DFT results

* Sn17.3In12.4Ge5.7O64.6 glass: r²SCAN+rVV10 (remark: a learned potential made the glass; this method failed its lab check; its conductivities tend to be low) Allen-Feldman thermal conductivity (100 K) 0.436 W/(m K), Allen-Feldman thermal conductivity (150 K) 0.577 W/(m K), Allen-Feldman thermal conductivity (200 K) 0.675 W/(m K), Allen-Feldman thermal conductivity (250 K) 0.744 W/(m K), Allen-Feldman thermal conductivity (400 K) 0.851 W/(m K), Allen-Feldman thermal conductivity (500 K) 0.884 W/(m K)
* La2Si2O7 glass, point defect B_Si, mean over sites: DFT-HSE06 (remark: this method failed its lab check; a learned potential made the glass) transition level above valence band (0/-1) 1.24 eV, transition level below conduction band (0/-1) 4.59 eV
* In18.2Sn18.2O63.6 glass: r²SCAN+rVV10 (remark: a learned potential made the glass; this method failed its lab check; its conductivities tend to be low) Allen-Feldman thermal conductivity at 300 K 0.800 W/(m K), thermal diffusivity at 300 K 0.322 mm²/s
* Ti20.1W6.7Nb3.7O69.5 glass: r²SCAN+rVV10 (remark: a learned potential made the glass; this method failed its lab check; its conductivities tend to be low) Allen-Feldman thermal conductivity (100 K) 0.418 W/(m K), Allen-Feldman thermal conductivity (150 K) 0.591 W/(m K), Allen-Feldman thermal conductivity (200 K) 0.715 W/(m K), Allen-Feldman thermal conductivity (250 K) 0.805 W/(m K), Allen-Feldman thermal conductivity (400 K) 0.956 W/(m K), Allen-Feldman thermal conductivity (500 K) 1.01 W/(m K)